First-principles data

CeThO4 (cerium thorium oxide) [R-3m, #166] by HSE06 => calculated least direct gap 3.61 eV
AcRhSi3 (actinium rhodium silicide) [C2/m, #12], (1 0 -4) face by r2SCAN => surface energy 1.1 J/m²